r²SCAN run on Ti2InSn (I4/mmm) finished: largest atom-resolved magnetic moment = 0.86 Bohr magnetons, Js = 0.00 T, magnitude of the spin polarization at the Fermi level = 0.00 %, E(lowest non-FM order) − E(FM) = -27 meV per magnetic atom
r²SCAN run on AlBO3 (P21/c) finished: ρ = 3.69 g/cm3, cohesive energy per atom = 6.58 eV atom⁻¹
RPBE run on (001)-oriented orthorhombic AuFe8B8 surface (Pmmn) (remark: on (001), next to Au) finished: dissociative adsorption barrier of gas-phase H2 (RPBE) = 0.73 eV, RPBE transition-state energy for H2 dissociation = 0.73 eV, RPBE dissociative adsorption energy of H2 (adjacent fragments) = 0.22 eV
r²SCAN run on SrCuAs (P213) finished: ρ = 5.36 g/cm3, cohesive energy per atom = 3.67 eV atom⁻¹